Computed values

Crystal	Symmetry	Functional	E_f [eV/atom]
Co4PdAl5	P4/mmm, no. 123	PET-OMat-S (machine-learned potential)	-0.65